DFT results

At the DD-PBE0 on HSE06 geometries level, a Ga-for-Al substitution next to a Mg-for-Al substitution in alpha-Al2O3 (charge +1, spin 1, about C1 symmetry, nucleus: O with 3 Al at 1.83 to 1.92 Å and 1 Mg at 1.96 Å, 4.24 Å from the atom with the most spin) (remark: the sign means little, as η is near 1) shows a ¹⁷O quadrupolar coupling constant C_Q of 1.91 MHz.